r2SCAN+rVV10 run on WMnZn2S6 in Pc finished: calculated VBM–CBM gap = 0.39 eV
HSE06 hybrid DFT run on BaLi4Te3 in R-3m finished: calculated VBM–CBM gap = 2.73 eV
r2SCAN meta-GGA run on SrPb in Cmcm finished: calculated VBM–CBM gap = 0.00 eV
r2SCAN meta-GGA run on V8Fe13O32 in C2/m finished: calculated VBM–CBM gap = 0.00 eV
r2SCAN meta-GGA run on Ti6ThN2 in P21212 finished: calculated VBM–CBM gap = 0.00 eV
HSE06 hybrid DFT run on W18Hg5O54 in Cm finished: calculated VBM–CBM gap = 0.73 eV
HSE06 hybrid DFT run on AlCo3O6 in R3 finished: calculated VBM–CBM gap = 3.84 eV
r2SCAN meta-GGA run on Ga5NiCo4 in P4/m finished: calculated VBM–CBM gap = 0.00 eV